We ran RPBE//rev-vdW-DF2 on AlH2(dmap) adsorbed on Al-terminated θ-CuAl2(001) (dmap: 1-dimethylamino-2-propoxide) (remark: the same calculation in rev-vdW-DF2 missed its lab check) and found that its energy of adsorption (negative = exothermic) is -1.16 eV and its formation energy relative to Al(s), CH4(g), H2O(g), NH3(g) and H2(g) is 3.93 eV.
We ran rev-vdW-DF2 on Mo((CH3)3CN)2(N(CH3)2)2 adsorbed on Mo(110) precovered with 14.3 Si per nm² (1.75 nm² cell) (remark: this method missed its lab check on clean surfaces; an adsorbed state may be short-lived) and found that its energy of adsorption (negative = exothermic) is -2.13 eV and its coverage-induced change in adsorption energy from the clean surface (positive if weaker) is 2.55 eV.
We ran r²SCAN+rVV10 on HI on hydroxylated monoclinic HfO2(-111) with 2.3 terminal and 2.3 bridging OH per nm² (adsorbed without dissociation, 0.76/nm²) (remark: not checked against measurements; at best metastable, as a reacted form is lower in r2SCAN+rVV10) and found that its adsorption energy, defined as E(adsorbate/surface) − E(surface) − E(free adsorbate) is -0.56 eV.
We ran ωB97M-V//r²SCAN+rVV10 on HexSH adsorbed on amorphous SiO2 with 4.1 F per nm² (adsorbed without dissociation, 0.69/nm²) (remark: not checked against measurements; one small patch, and a learned potential made the glass; the surface is metastable, as it has a lower form) and found that its adsorption energy, defined as E(adsorbate/surface) − E(surface) − E(free adsorbate) is -0.71 eV.
We ran optB88-vdW//rev-vdW-DF2 on Rh(acac)(cod) adsorbed on Rh(211) (acac: acetylacetonate, cod: 1,5-cyclooctadiene) (remark: the same calculation in rev-vdW-DF2 missed its lab check) and found that its energy of adsorption (negative = exothermic) is -3.02 eV and its formation energy (reference phases: Rh(s), CH4(g), H2O(g), H2(g)) is 10.32 eV.
We ran rev-vdW-DF2 on atomic F adsorbed on Si-terminated tetragonal MoSi2(112) precovered with 12.1 F per nm² (lateral cell area: 1.24 nm²) (remark: this method missed its lab check on clean surfaces; the surface itself rearranges; the layer rearranges into a higher form than its reference, and a lower one may exist; may include a further rebuilding of the surface) and found that its energy of adsorption (negative = exothermic) is -4.76 eV and its coverage-induced change in adsorption energy from the clean surface (positive if weaker) is 0.86 eV.
We ran optB88-vdW//rev-vdW-DF2 on CH3I adsorbed on Ni/Si-terminated NiSi(111) (remark: the same calculation in rev-vdW-DF2 missed its lab check) and found that its energy of adsorption (negative = exothermic) is -0.65 eV and its ΔE_f (vs. CH4(g), HI(g), H2(g)) is -0.01 eV.
When SiMe3(NHSiMe3) adsorbed on amorphous Si2N2O with 1.7 NH2, 3.4 OH and 3.4 NH per nm² (coverage 0.85 per nm², intact) is calculated with HSE06-D3//r²SCAN+rVV10 (remark: not checked against measurements; one small patch, and a learned potential made the glass; the surface is metastable, as it has a lower form), the adsorption energy, defined as E(adsorbate/surface) − E(surface) − E(free adsorbate) is -1.01 eV.
We ran r²SCAN+rVV10 on SiMe3(NMe2) adsorbed on bare β-Si3N4(0001) (adsorbed without dissociation, 0.67/nm²) (remark: not checked against measurements; the surface is metastable, as it has a lower form; at best metastable, as a reacted form is lower in r2SCAN+rVV10) and found that its adsorption energy, defined as E(adsorbate/surface) − E(surface) − E(free adsorbate) is -2.44 eV.
When NEtMe2 adsorbed on hydroxylated α-Al2O3(0001), with 15.3 bridging OH per nm² (adsorbed without dissociation, 0.73/nm²) is calculated with r²SCAN+rVV10 (remark: not checked against measurements), the adsorption energy, defined as E(adsorbate/surface) − E(surface) − E(free adsorbate) is -0.73 eV.
We ran r²SCAN+rVV10 on H2S adsorbed on fluorinated rutile GeO2(110) with 5.6 terminal and 5.6 bridging F per nm² (adsorbed without dissociation, 0.93/nm²) (remark: not checked against measurements; depends on the slab's thickness) and found that its adsorption energy, defined as E(adsorbate/surface) − E(surface) − E(free adsorbate) is -0.31 eV.
We ran optB88-vdW//rev-vdW-DF2 on SiCl3N(C(CH3)(NCH3))(CH3) adsorbed on Ni-terminated δ-Ni2Si(100) (axes b < a < c) (remark: the same calculation in rev-vdW-DF2 missed its lab check; a lower, chelated state may have been missed; some starts fell apart, so it may be short-lived) and found that its energy of adsorption (negative = exothermic) is -1.58 eV and its ΔE_form against gas-phase CH4, NH3, SiH4, HCl and H2 is -0.27 eV.
When CH3 adsorbate on the clean (111) surface of iridium (adsorbed without dissociation, 0.98/nm²) is calculated with rev-vdW-DF2 (remark: the same calculation in r2SCAN+rVV10 missed its lab check), the adsorption energy, defined as E(adsorbate/surface) − E(surface) − E(free adsorbate) is -2.15 eV.
When SiH2Cl2 precursor or reactant on an unpassivated monoclinic ZrO2(-111) surface (adsorbed without dissociation, 0.75/nm²) is calculated with rev-vdW-DF2//r²SCAN+rVV10 (remark: not checked against measurements; at best metastable, as a reacted form is lower in r2SCAN+rVV10), the adsorption energy, defined as E(adsorbate/surface) − E(surface) − E(free adsorbate) is -1.21 eV.
We ran rev-vdW-DF2 on Co(iPr-amd)2 adsorbed on Si-terminated CoSi2(111) precovered with 5.4 Cl per nm² (1.49 nm² cell, iPr-amd: N,N'-diisopropylacetamidinate) (remark: this method missed its lab check on clean surfaces; includes a transfer of charge that depends on the cell, and is probably overstated) and found that its energy of adsorption (negative = exothermic) is -2.14 eV.
When the SiI4 adsorbate on the Co/Si-terminated CoSi(100) facet is calculated with RPBE//rev-vdW-DF2 (remark: the same calculation in rev-vdW-DF2 missed its lab check; an adsorbate has partly split), the energy of adsorption (negative = exothermic) is -1.45 eV and the ΔE_f (vs. HI(g), SiH4(g), H2(g)) is -3.77 eV.